[r2SCAN+rVV10] t-Hf0.5Zr0.5O2 (101) slab in vacuum (P42/nmc, 6 cation layers), indexed with a 3.6 × 3.6 × 5.2 Å unit cell, Hf and Zr alternating plane by plane, unpassivated faces, 1 Ca at Hf sites plus 1 vacant O site per 45 Å² cell, dopants in the next-to-outermost cation layer (remark: this method missed its lab check; the doped film is only metastable; the doped film is only metastable with the dopants in the middle; includes a rearrangement of a face with the dopants in the middle): segregation energy of Ca from the film's middle, negative if favorable = -0.859 eV per Ca
[r2SCAN on r2SCAN+rVV10 geometries] 6-cation-layer free-standing (10-10) slab of hexagonal wurtzite ZnO (P63mc), 1 Ca (on Zn) per 34 Å² 2×1 cell, clean faces, dopants in the first cation layer (remark: the same calculation in r2SCAN+rVV10 missed its lab check): segregation energy of Ca from the film's middle, negative if favorable = -0.461 eV per Ca